First-principles data

| Formula | Symmetry | Case | Method | Remark | Result |
|---|---|---|---|---|---|
| CdSe2Zn | I-42d | Sb_Se center, substituted fraction x = 1/16 | MACE-MPA-0+D3(BJ) (machine-learned potential) | - | substitution energy 1.9 eV |
| (11-20)-oriented C2TaW surface | P-6m2 | 4.4-Å-thick slab | SOGGA | - | work function 4.3 eV |
| Mn8NbRu3 | P3m1 | neutral V_Mn center (site 1 of 4), 36-atom supercell | HSEsol | - | density of states within about 0.4 eV of the Fermi level 0.694 states/eV per atom |
| GaHfMn4 | F-43m | neutral Ga_Hf center, 24-atom supercell | r2SCAN+rVV10 | - | density of states within about 0.4 eV of the Fermi level 1.043 states/eV per atom; spin polarisation near the Fermi level 0.69 %; net spin moment of the cell 35.81 μB; largest spin moment on one atom 2.953 μB |
| Au3BiMg2 | P4/mmm | As_Bi center, substituted fraction x = 1/4 | r2SCAN+SOC | doubtful: it includes the strain energy of another functional's geometry | substitution energy 0.5 eV |
| Hf2Ni4ZnIn | - | (10-10) film, about 7 Å thick, with Co for the outermost Ni | PBEsol | - | mean distance to the nearest neighbour 2.387 Å; height between the outermost atoms 5.745 Å; distance from a replaced site to the nearest atom of the rest of the film 2.330 Å |
| W2B3 | Imm2 | (100) surface, 6.1 Å film | r2SCAN | - | mean distance to the nearest neighbour 1.906 Å; distance between the film's outermost nuclei 4.666 Å; shortest distance between two atoms 1.666 Å |
| Fr2NiCl6 | Fm-3m | (110) surface, 14.5 Å film | HSE06 | - | ionization energy 7.5 eV |
| Ge11Sn | Cm | In_Sn center, substituted fraction x = 1/4 | PBEsol | - | density of states within about 0.4 eV of the Fermi level 0.106 states/eV per atom |
| Ta3Mo4 | R-3m | (10-11) surface, 11.4 Å film | N12 | - | work function 3.5 eV |
| SiSn | Imm2 | neutral Si vacancy (site 1 of 5), 30-atom cell, Sn-rich | HSE06 | doubtful: it includes the strain energy of another functional's geometry | defect formation energy 2.7 eV |
| (110)-oriented GeInLa2 surface | Amm2 | 9.4-Å-thick slab | HSE06 | - | density of states within about 0.2 eV of the Fermi level 0.615 states/eV per atom |